InTa$_{0.25}$Nb$_{0.75}$O$_{4}$ (No. 13), random substitutional alloy | DFT-HSE06 | calculated bandgap energy 4.88 eV
Ba$_{2}$NiRhSi$_{2}$ (No. 115) | r2SCAN+rVV10 | calculated bandgap energy 0.00 eV
Ag3PSe4 (Pmn21) | DFT-r2SCAN | calculated bandgap energy 0.84 eV
BaZr0.75Bi0.25O3 (Pm-3m), random alloy | DFT-HSE06 | calculated bandgap energy 1.37 eV
InTaF$_{6}$ (No. 225) | DFT-r2SCAN | calculated bandgap energy 4.10 eV
Pb0.933Zn0.067Te (Fm-3m), random alloy | DFT-HSE06 (remark: The cell didn't keep the structure that is given, since its atoms moved up to 1.3 Å from their sites, so its values are those of a distorted form) | calculated bandgap energy 1.26 eV
Zn$_{0.125}$Cu$_{0.875}$WO$_{4}$ (No. 13), random substitutional alloy | DFT-HSE06 (remark: The cell didn't keep the structure that is given, since it was strained by 7%, so its values are those of a distorted form) | calculated bandgap energy 3.30 eV
AlMoO3 (P21/m) | r2SCAN+U | calculated bandgap energy 3.44 eV